{"formula": "VWMo2Si8", "sg": "#119", "xc": "SCAN", "remark": "doubtful: it includes the strain energy of another functional's geometry", "E_f [eV/atom]": -0.38}